HSE06 gives a film, in (110) orientation, of Ga₂PAs (about 10 Å thick, with Sb for the outermost As) a calculated smallest direct gap of 1.192 eV.

r2SCAN predicts that Co2ZnAl3 (P4/mmm) has a volume of 13 Å³ per atom.

PBEsol gives monoclinic NaLa₂TlSe₂S₂ (P2/m, no. 10) a hole mass (harmonic mean over directions) of 0.327 m_e, a shear modulus (Hill average) of 21.28 GPa, a Young's modulus (Hill average) of 54.25 GPa, a highest zone-centre vibration of the computed cell of 231.4 cm⁻¹, an energy of mixing from NaLa2TlSe4 and NaLa2TlS4 in the P2/m structure of 9.261 meV/atom and a Poisson's ratio (Hill average) of 0.275.

vdW-DF2 predicts that a (001) film of TiTaSn (about 7 Å thick, with Sb for the outermost Sn) has a calculated band gap of 0.0 eV.

r2SCAN gives platinum-site palladium (Pd_{Pt}) (next to 12 Pt) in cubic Pt₇Cu (Fm3̄m, no. 225) (1 in 28) a substitution energy of 0.0 eV.

mBEEF predicts that Na2AgCl3 (Immm) has a calculated band gap of 3.3 eV.

vdW-DF-C09 predicts that a neutral Sn vacancy in SnSiGe2 (P-4m2) (32-atom cell, from the pure elements) (remark: doubtful: it includes the strain energy of another functional's geometry) has a formation energy of 1.4 eV.

HISS gives tetragonal ZrCo₂Ni₄(101) (I4/mmm, no. 139) (11.0 Å film) a calculated band gap of 0.0 eV.

LDA gives selenium-site bismuth (Bi_{Se}) in orthorhombic MgCd₂S₂Se (Imm2, no. 44) (1 in 5) (remark: doubtful) a calculated widest gap near the Fermi level of 0.366 eV.

PBEsol+DMFT predicts that cubic NbFeIrAl (F4̄3m, no. 216) has a largest lasting moment of a d shell in the paramagnet of 1.184 μB and a largest instantaneous moment of a d shell of 1.956 μB.

In the lab, CoFe (Pm-3m) shows an ordered moment of 2.9 μB (for Fe). PBEsol gives cubic CoFe (Pm3̄m, no. 221) a spin polarisation near the Fermi level of -66.19 % and a largest spin moment on one atom of 2.692 μB.

MACE-MPA-0 (machine-learned potential) gives hexagonal CoCu₃ (P6̄m2, no. 187) a bulk modulus of 144 GPa.